First-principles data

With B2GP-PLYP-D3(BJ)//ωB97X-D3(BJ), we obtain for the gas-phase ion-pair formation e⁻ + Mo(tBu)F5 → Mo(tBu)F4⁺ (as loosely held pieces) + F⁻ + e⁻ (remark: not checked against measurements) a thermodynamic threshold energy at 0 K of 8.09 eV. Calculations on the reaction SbHBr2(g) + e⁻ → SbBr2⁻(g) + H(g) with B2GP-PLYP-D3(BJ)//ωB97X-D3(BJ) (remark: not checked against measurements; a ground state's spin is unsure) yield a thermodynamic threshold energy at 0 K of 0.52 eV. With r²SCAN-D4//ωB97X-D3(BJ), we obtain for InCl(OH)⁻ formation through loss of neutral OH in DEA to gaseous InCl(OH)2 (remark: not checked against measurements) a thermodynamic threshold energy at 0 K of 0.53 eV. Calculations on the gas-phase dissociative electron attachment e⁻ + MgCp(NCO) → Mg(NCO)⁻ + Cp with ωB97M-V//ωB97X-D3(BJ) (remark: not checked against measurements) yield a thermodynamic threshold energy at 0 K of 1.97 eV. With CCSD(T)//ωB97X-D3(BJ), we obtain for the gas-phase ion-pair formation e⁻ + Ga(allyl)Me → Ga(allyl)⁺ + CH3⁻ + e⁻ (remark: not checked against measurements) a thermodynamic threshold energy at 0 K of 8.48 eV. Calculations on the appearance of Pb⁺ from gas-phase PbBr under electron impact (co-products: Br + 2 e⁻) with r²SCAN-D4//ωB97X-D3(BJ) (remark: not checked against measurements) yield a thermodynamic threshold energy at 0 K of 10.04 eV. With ωB97M-V//ωB97X-D3(BJ), we obtain for the gas-phase dissociative electron attachment e⁻ + n-C4F9 → 1-C4F8⁻ + F (parent molecule: nonafluorobutyl radical) (remark: not checked against measurements) a thermodynamic threshold energy at 0 K of 2.04 eV. Calculations on the gas-phase ion-pair formation e⁻ + TiH2F → TiHF⁺ + H⁻ + e⁻ with CCSD(T)//ωB97X-D3(BJ) (remark: not checked against measurements) yield a thermodynamic threshold energy at 0 K of 9.68 eV.